Formula, Symmetry, System, Method, Remark, Result
Mg2OS, I-42d, -, GGA-PBEsol, -, bulk modulus 82 GPa
GaInSeTi6, F-43m, -, TM, doubtful: the gap is so narrow that the bands may be inverted, hole mass (harmonic mean over directions) 0.667 m_e
Br2Cl4Rb2Zr, I4/m, "(101) surface plane, 11.9 Å thin film", HSE12, doubtful: it includes the strain energy of another functional's geometry, surface energy 0.1 J/m²
MgPdZnZr, F-43m, "(110) surface plane, 13.7 Å thin film", r²SCAN, -, density of states within about 0.2 eV of the Fermi level 0.553 states/eV per atom
RbTiSe2, -, "(001) film, about 8 Å thick (on the ordered crystal's own axes), with S for the outermost Se", HSE, -, electron affinity 3.3 eV
NaLiY2F8, Cmcm, "neutral F vacancy (next to 2 Y), 24-atom cell, from the pure elements", GGA-PBEsol, -, formation energy 6.5 eV
Pd2Y3Zn, P-3m1, -, PET-MAD-S 1.6 (machine-learned potential), -, formation energy -0.7 eV per atom
CuMg3PtY3Zn, P3, -, M11-L, -, density of states within about 0.4 eV of the Fermi level 0.752 states/eV per atom
Fr2S2Te, Cmc21, -, GGA-PBEsol, -, bulk modulus 15 GPa
BrHK2O, P21/m, "(100) surface plane, 6.3 Å thin film", SG4, -, electron affinity 1.0 eV
Y2Ge3N4O3, P-421m, -, HSEsol, -, mean electron effective mass 0.49 electron masses
As3CuGe2, Imm2, "(010) surface plane, 5.9 Å thin film", r²SCAN, -, mean distance to the nearest neighbour 2.440 Å; distance between the film's outermost nuclei 4.453 Å; shortest distance between two atoms 2.431 Å